Within rVV10, the (010) orthorhombic Na₂PtO₂ surface (Immm, no. 71) (4.6-Å-thick slab) is found to have an electron affinity of 2.73 eV.